gaseous Ru(OH)2, name: dihydroxoruthenium | ωB97M-V//ωB97X-D3(BJ) | anion energy change on optimisation from the neutral molecule's geometry -0.16 eV
gaseous BH2, name: boron dihydride | ωB97M-V//ωB97X-D3(BJ) (remark: a ground state's spin is unsure) | anion energy change on optimisation from the neutral molecule's geometry 0.00 eV
gaseous RuO4, name: ruthenium tetroxide | ωB97M-V//ωB97X-D3(BJ) | anion energy change on optimisation from the neutral molecule's geometry -0.33 eV
gaseous NiF(dmap), name: (1-dimethylamino-2-propoxo)fluoronickel | ωB97M-V//ωB97X-D3(BJ) | anion energy change on optimisation from the neutral molecule's geometry -0.23 eV